With r2SCAN with HSE06 band edges, we obtain for a vacancy on the Sr sublattice in n = 2 Ruddlesden–Popper Sr3Ti2O7 (4e site at (0, 0, 0.18), most favorable growth conditions for the defect) a defect formation energy ΔH_D,q (q = +3, E_F = E_V) of 2.46 eV, a defect formation energy ΔH_D,q (q = 0, E_F = E_V) of 4.25 eV and a defect formation energy ΔH_D,q (q = -2, E_F = E_V) of 5.14 eV.